We ran PBE+D3(BJ) on 1T-hafnium diselenide in P-3m1 (biaxial ε_∥ = +0.75%, (0001) plane) and found that its ε_⊥ (normal to the (0001) plane) is -0.299 %.
When hexagonal Al7Ni in P-6m2 (biaxial ε_∥ = +0.75%, (0001) plane) is calculated with DFT (PBEsol), the ε_⊥ (normal to the (0001) plane) is -0.335 %.
When Ga2NP in P3m1 (-2% biaxial strain in the (0001) plane) is calculated with DFT (PBE), the ε_⊥ (normal to the (0001) plane) is 0.935 %.
When HgZnTe2 in R3m (+1.2% biaxial strain in the (0001) plane) is calculated with DFT (PBEsol), the ε_⊥ (normal to the (0001) plane) is -0.870 %.
When trigonal Zn2CdMgS4 in P3m1 (biaxial ε_∥ = +1%, (0001) plane) is calculated with DFT (r2SCAN), the ε_⊥ (normal to the (0001) plane) is -0.725 %.
We ran DFT (PBEsol) on Hg2Zn5S6Te in R3m (+1% biaxial strain in the (0001) plane) and found that its ε_⊥ (normal to the (0001) plane) is -0.756 %.
When trigonal Ga2PAs in P3m1 (biaxial ε_∥ = -1.5%, (0001) plane) is calculated with DFT (PBEsol), the ε_⊥ (normal to the (0001) plane) is 0.595 %.
When Ba3Si6N4O9 in P3 (-1.5% biaxial strain in the (0001) plane) is calculated with DFT (PBEsol), the ε_⊥ (normal to the (0001) plane) is 1.404 %.
We ran DFT (LDA) on hexagonal NiMnP in P-62m (biaxial ε_∥ = +1.5%, (0001) plane) and found that its ε_⊥ (normal to the (0001) plane) is -1.688 %.
When 24R-silicon carbide (biaxial ε_∥ = -3%, (0001) plane) is calculated with DFT (PBEsol), the ε_⊥ (normal to the (0001) plane) is 0.678 %.
We ran DFT (PBEsol) on hexagonal Co6HfGe6 in P6/mmm (biaxial ε_∥ = -2.4%, (0001) plane) and found that its ε_⊥ (normal to the (0001) plane) is 1.269 %.
We ran DFT (PBEsol) on δ2-molybdenum mononitride (biaxial ε_∥ = +1%, (0001) plane) and found that its ε_⊥ (normal to the (0001) plane) is -0.578 %.
We ran rev-vdW-DF2 on Ge2SbAlTe5 in P3m1 (-2% biaxial strain in the (0001) plane) and found that its ε_⊥ (normal to the (0001) plane) is 1.907 %.
When rhombohedral IrCdSr3O6 in R-3c (biaxial ε_∥ = -1.6%, (0001) plane) is calculated with DFT (LDA), the ε_⊥ (normal to the (0001) plane) is 1.096 %.
We ran DFT (PBE) on Na3H6TaO7 in R3 (+0.8% biaxial strain in the (0001) plane) and found that its ε_⊥ (normal to the (0001) plane) is -0.365 %.
We ran DFT (r2SCAN) on rhombohedral ZrCs2Br3I3 in R3m (biaxial ε_∥ = +1%, (0001) plane) and found that its ε_⊥ (normal to the (0001) plane) is -0.548 %.